We ran r²SCAN on a neutral Zn vacancy (site 2 of 4) in Cd2Zn4S3Se3 [Pm] (24-atom cell) and found that its average outward displacement of the defect's nearest neighbors is -0.053 Å and its largest atomic shift in the host crystal is 0.188 Å.

We ran PET-OMAD-S (machine-learned potential) on TaRh$_2$Al [P4/mmm, no. 123] (remark: without LO-TO splitting) and found that its highest Γ-point phonon frequency is 330 cm-1.